Simulation summary

compound & space group & case & method & calculated bandgap energy [eV] \\
\hline
As$_{5}$Cu$_{4}$Y$_{2}$ & I4/mmm & uniaxially strained by +1.6% along [110], zero transverse strain & HSE06 & 0.00 \\
Au$_{8}$Rh & I4/mmm & +3% [001] uniaxial strain & r2SCAN+rVV10 & 0.00 \\
Sn2Mg2SSe3 & P3m1 & on the lattice of Pb2Mg2SSe3 & mTASK & 2.00 \\
Bi$_{4}$Se$_{3}$ & C2/m & - & HSE06 & 0.00 \\